DFT results

When Bi<sub>7</sub>InS<sub>12</sub> [Pm] (face: (0 0 1)) is calculated with r2SCAN+rVV10, with faces that a learned potential relaxed and DFT didn't, the formation energy of a 5 nm particle, from slabs that a learned potential relaxed and DFT didn't is -0.381 eV per atom.
When ordered HfSb<sub>0.5</sub>As<sub>0.5</sub> [P-6m2] is calculated with r²SCAN, the density is 10.27 g/cm³, the energy above competing phases is 103 meV/atom, the cohesive energy is 5.35 eV/atom and the states at Fermi level is 0.47 per eV per atom.
We ran r²SCAN on CsRbCuAs [Pmn21] and found that its calculated band gap is 0.6 eV.
We ran r2SCAN+D4 on Nb<sub>3</sub>Te<sub>2</sub>Br<sub>4</sub> [P-1] and found that its density is 5.94 g/cm³ and its energy above competing phases is 24 meV/atom.